compound & space group & case & theory & depth ΔE of the deepest defect level from the closer of Ec and Ev [eV] & donor ionisation energy (EC − ED) [eV] & acceptor transition level relative to the valence band maximum [eV] & formation energy of H_i⁺ at the VBM [eV] \\
\hline
C4P2F12 & P-1 & interstitial H & r2SCAN+rVV10, against HSE06's band edges & 2.13 & 3.85 & 3.01 & -0.31 \\